Calculated properties

With r2SCAN, we obtain for double perovskite barium indium niobate a largest longitudinal-mode acousto-optic figure of merit of 0.44 10⁻¹⁵ s³/kg, a largest Brillouin scattering figure of merit n⁷p²/ρv of 4.1 10⁻⁹ m² s/kg, a pressure derivative of the average refractive index (dn/dP) of -0.94 10⁻³ per GPa and a maximum stress-optic constant C of 2.61 per TPa. With r2SCAN+rVV10, we obtain for BaPo (Fm-3m) a largest longitudinal-mode acousto-optic figure of merit of 34.05 10⁻¹⁵ s³/kg, a largest Brillouin scattering figure of merit n⁷p²/ρv of 647.3 10⁻⁹ m² s/kg and a maximum stress-optic constant C of 22.3 per TPa. With r2SCAN+rVV10, we obtain for Y6TeO12 (R-3) a largest longitudinal-mode acousto-optic figure of merit of 0.237 10⁻¹⁵ s³/kg, a largest Brillouin scattering figure of merit n⁷p²/ρv of 21.5 10⁻⁹ m² s/kg, a pressure derivative of the average refractive index (dn/dP) of 0.41 10⁻³ per GPa and a maximum stress-optic constant C of 4.50 per TPa. Calculations on lanthanum orthoarsenate (I4₁/amd) with r2SCAN+rVV10 yield a largest longitudinal-mode acousto-optic figure of merit of 2.80 10⁻¹⁵ s³/kg, a largest Brillouin scattering figure of merit n⁷p²/ρv of 129 10⁻⁹ m² s/kg, a pressure derivative of the average refractive index (dn/dP) of 1.97 10⁻³ per GPa and a maximum stress-optic constant C of 37.95 per TPa. With r2SCAN+rVV10, we obtain for CaWO4 (I41/a) a largest longitudinal-mode acousto-optic figure of merit of 5.08 10⁻¹⁵ s³/kg, a largest Brillouin scattering figure of merit n⁷p²/ρv of 170 10⁻⁹ m² s/kg, a pressure derivative of the average refractive index (dn/dP) of 7.93 10⁻³ per GPa and a maximum stress-optic constant C of 13.87 per TPa. Calculations on LiZn₃GaS₅ (P1) with r2SCAN+rVV10 yield a largest longitudinal-mode acousto-optic figure of merit of 1.44 10⁻¹⁵ s³/kg, a largest Brillouin scattering figure of merit n⁷p²/ρv of 94.5 10⁻⁹ m² s/kg, a pressure derivative of the average refractive index (dn/dP) of 2.88 10⁻³ per GPa and a maximum stress-optic constant C of 12.8 per TPa. Calculations on Ag2InGaTe4 (I-4) with r2SCAN+rVV10 yield a largest longitudinal-mode acousto-optic figure of merit of 95.04 10⁻¹⁵ s³/kg, a largest Brillouin scattering figure of merit n⁷p²/ρv of 264 10⁻⁹ m² s/kg, a pressure derivative of the average refractive index (dn/dP) of -12.28 10⁻³ per GPa and a maximum stress-optic constant C of 68.64 per TPa. With r2SCAN+rVV10, we obtain for BaZnAsH (P4/nmm) a largest longitudinal-mode acousto-optic figure of merit of 19.54 10⁻¹⁵ s³/kg, a largest Brillouin scattering figure of merit n⁷p²/ρv of 612 10⁻⁹ m² s/kg, a pressure derivative of the average refractive index (dn/dP) of 8.84 10⁻³ per GPa and a maximum stress-optic constant C of 22.69 per TPa. With r2SCAN+rVV10, we obtain for KCu₂VS₄ (Ama2) a largest longitudinal-mode acousto-optic figure of merit of 205.77 10⁻¹⁵ s³/kg, a largest Brillouin scattering figure of merit n⁷p²/ρv of 3063.7 10⁻⁹ m² s/kg, a pressure derivative of the average refractive index (dn/dP) of 56.12 10⁻³ per GPa and a maximum stress-optic constant C of 49.1 per TPa. With r2SCAN+rVV10, we obtain for ordered Cd₀.₂Zn₀.₈Se (I4̄m2) a largest longitudinal-mode acousto-optic figure of merit of 7.12 10⁻¹⁵ s³/kg, a largest Brillouin scattering figure of merit n⁷p²/ρv of 29.7 10⁻⁹ m² s/kg, a pressure derivative of the average refractive index (dn/dP) of -3.45 10⁻³ per GPa and a maximum stress-optic constant C of 24.4 per TPa. With r2SCAN+rVV10, we obtain for Ag₂CdGeSeS₃ (Cm) a largest longitudinal-mode acousto-optic figure of merit of 32.22 10⁻¹⁵ s³/kg, a largest Brillouin scattering figure of merit n⁷p²/ρv of 663.4 10⁻⁹ m² s/kg, a pressure derivative of the average refractive index (dn/dP) of -1.01 10⁻³ per GPa and a maximum stress-optic constant C of 76.7 per TPa. With r2SCAN+rVV10, we obtain for Y3GaO6 (Cmc21) a largest longitudinal-mode acousto-optic figure of merit of 0.39 10⁻¹⁵ s³/kg, a largest Brillouin scattering figure of merit n⁷p²/ρv of 34.8 10⁻⁹ m² s/kg, a pressure derivative of the average refractive index (dn/dP) of 0.79 10⁻³ per GPa and a maximum stress-optic constant C of 3.93 per TPa.